Calculated properties

3C-SiC (F-43m) with In on 6.25% of the C sites (3.0×10²¹ cm⁻³), periodic array of neutral dopants, at the undoped r2SCAN lattice, no spin-orbit coupling / r²SCAN (remark: not checked against measurements; the valence band edge is ill-defined) / calculated centre of gravity of the lowest minority-spin impurity band in the gap above the valence-band edge: 1.15 eV / calculated lowest minority-spin in-gap impurity band, lower edge relative to the valence band maximum: 0.94 eV / calculated lowest spin-minority gap impurity band, upper edge above the VBM: 1.65 eV / occupancy of the lowest minority-spin impurity band in the band gap: 99 % / In character of the lowest minority spin in-gap impurity band: 30 % / share of the lowest minority-spin intragap impurity band carried by the host atoms adjacent to the In dopant: 27 %